SevenNet-l3i5 (machine-learned potential) run on La5CuBi3 (space group P63/mcm), Co substituting for Cu, 1 in 4 finished: substitutional energy = 0.11 eV
PBEsol run on BaHfS3 (space group Cmmm, No. 65), vanadium dopant on a Hf site, 1 in every 6 substituted finished: substitutional energy = 2.79 eV
PBEsol run on ordered PtS1.5Se0.5, P dopant on a S site (site 3 of 3) in a sheet, 1 in every 18 substituted finished: substitutional energy = 1.10 eV
OFR2 run on Ti4SiC2S (space group P-6m2), P substituting for C, 1 in 8 (remark: doubtful: it includes the strain energy of another functional's geometry) finished: substitutional energy = 1.15 eV
PBEsol run on RuCuO4 (space group Pnc2, No. 30), Fe dopant on a Ru site, 1 in every 4 substituted (remark: doubtful) finished: substitutional energy = 0.02 eV
PBEsol run on β-ZrSi (space group Cmcm, No. 63), Ge dopant on a Si site, 1 in every 12 substituted finished: substitutional energy = 0.30 eV
PBEsol run on YCuOSe (space group P4/nmm), Ni substituting for Cu, 1 in 8 finished: substitutional energy = 0.53 eV
r²SCAN run on V7Ir (space group I4/mmm, No. 139), Ti dopant on a vanadium site (site 2 of 3), 1 in every 28 substituted finished: substitutional energy = 0.50 eV
rev-vdW-DF2 run on Y3Cu8Ga (space group Cm, No. 8), Sc dopant on an Y site (next to 12 Cu, 1 Ga and 3 Y), 1 in every 9 substituted (remark: doubtful: it includes the strain energy of another functional's geometry) finished: substitutional energy = 0.03 eV
rVV10 run on La3BiSe2 (space group P-3m1, No. 164), S dopant on a Se site, 1 in every 8 substituted (remark: doubtful: it includes the strain energy of another functional's geometry) finished: substitutional energy = -0.52 eV
r2SCAN+SOC run on Zn2GeSiAs4 (space group I-42m, No. 121), Ga dopant on a Si site, 1 in every 4 substituted finished: substitutional energy = -0.29 eV
PBEsol run on θ-MnN (space group I4/mmm, No. 139), Cr dopant on a Mn site, 1 in every 16 substituted finished: substitutional energy = -0.40 eV
r²SCAN run on SiO2 (space group P1, No. 1), Nb dopant on a Si site (site 2 of 4), 1 in every 16 substituted (remark: doubtful: it includes the strain energy of another functional's geometry) finished: substitutional energy = 2.53 eV
LDA run on ZnInAsSe (space group R3m, No. 160), Cd dopant on a Zn site, 1 in every 7 substituted (remark: doubtful: it includes the strain energy of another functional's geometry) finished: substitutional energy = 0.07 eV
SOGGA11 run on Cu2HgSiS4 (space group Pmn21, No. 31), As dopant on a Si site, 1 in every 4 substituted (remark: doubtful: it includes the strain energy of another functional's geometry) finished: substitutional energy = 2.74 eV
LDA run on Sc2SbO2 (space group I4/mmm, No. 139), Mo dopant on a Sb site, 1 in every 5 substituted (remark: doubtful: it includes the strain energy of another functional's geometry) finished: substitutional energy = 3.66 eV